Simulation summary

Calculations on Ti<sub>2</sub>Sn (I4/mmm) with r2SCAN-L yield a calculated bandgap energy of 0.00 eV.